bismuth niobium sulfide (BiNb2S4) (#5)
functional: r2SCAN+rVV10
calculated band gap Eg: 0.00 eV

VO2F·H2O (#7)
functional: DFT-HSE06
calculated band gap Eg: 3.70 eV

Zr5Si2P2 (#64)
functional: DFT-r2SCAN
calculated band gap Eg: 0.00 eV

MgPbBaTeO6 (#216)
functional: DFT-r2SCAN
calculated band gap Eg: 3.18 eV

scandium indium oxide (ScIn3O6) (#206)
functional: DFT-HSE06
calculated band gap Eg: 3.53 eV

GdSb17As6TeS35 (#1)
functional: DFT-HSE06
calculated band gap Eg: 1.78 eV

barium tantalum oxide (BaTa2O6) (#193)
functional: r2SCANh
calculated band gap Eg: 5.70 eV
measured: BaTa2O6 (orthorhombic): band gap 4.1 eV

ZnMo4Ti2GeC4 (#187)
functional: DFT-r2SCAN
calculated band gap Eg: 0.00 eV

Mg2As2O7 (#227)
functional: HSEsol
calculated band gap Eg: 2.93 eV

ordered Ga1.75Al0.25O3 (#2)
functional: DFT-r2SCAN
calculated band gap Eg: 3.23 eV

intermetallic Mn3Ga7 (#12)
functional: DFT-r2SCAN
calculated band gap Eg: 0.00 eV

HgBeSi2As4 (#82)
functional: DFT-HSE06
calculated band gap Eg: 1.69 eV

erbium nickel iodide (Er6NiI10) (#2)
functional: DFT-HSE06
remark: 4f levels left out
calculated band gap Eg: 1.03 eV

Mg2ZnO3 (P-3m1)
functional: DFT-HSE06
calculated band gap Eg: 5.03 eV

intermetallic CrCoPt6 (#225)
functional: DFT-r2SCAN
calculated band gap Eg: 0.00 eV

ThSiPO2N3 (P21/c)
functional: DFT-HSE06
calculated band gap Eg: 4.83 eV

PdPtF8 (C2)
functional: r2SCAN+rVV10
calculated band gap Eg: 1.07 eV

Rb5AsSe4 (#4)
functional: HSE06+D3
calculated band gap Eg: 2.55 eV

intermetallic La2RuPtAl2 (#26)
functional: DFT-r2SCAN
calculated band gap Eg: 0.00 eV

intermetallic FeCo4Ga5 (#123)
functional: DFT-r2SCAN
calculated band gap Eg: 0.00 eV

YBiSe3 (R3m)
functional: r2SCAN+rVV10
calculated band gap Eg: 1.35 eV

Tm2GeO5 (#15)
functional: DFT-HSE06
remark: 4f levels left out
calculated band gap Eg: 5.75 eV

hexagonal YGaO3 (P63cm)
functional: DFT-HSE06
calculated band gap Eg: 4.74 eV

AlTlAs2S5 (#1)
functional: DFT-r2SCAN
calculated band gap Eg: 1.91 eV